Computed values

When monoclinic FeIr4Ru3 in C2/m is calculated with r2SCAN, the η_Q(Fe) is 0.27.
We ran r2SCAN on Ca4AuZn2 in I4/mmm and found that its η_Q(Ca) is 0.10, its main component V_zz of the EFG tensor at Au is 16.5 ×10²¹ V/m² and its η_Q(Au) is 0.00.